Computed values

compound, case, functional, remark, surface density of contacts between the film's Zr and the electrode's Co [per nm²], minimum Zr(film)–Co(electrode) interatomic distance d_min [Å], mean interfacial bond length between film Zr and electrode Co [Å], surface density of contacts between the film's Hf and the electrode's Si [per nm²], minimum Hf(film)–Si(electrode) interatomic distance d_min [Å], mean interfacial bond length between film Hf and electrode Si [Å]
Pca2_1 Hf₀.₅Zr₀.₅O₂(001) ferroelectric capacitor with CoSi₂(110) top and bottom electrodes in short circuit, "8 cation planes thick, ordered alloy, fluorite-type CoSi2 strained to fit the film, abrupt single-domain model, polarization counted from cubic fluorite, at the interface that the polarization points away from", r2SCAN+rVV10, not checked against measurements, 5.0, 2.56, 2.98, 3.8, 2.80, 3.03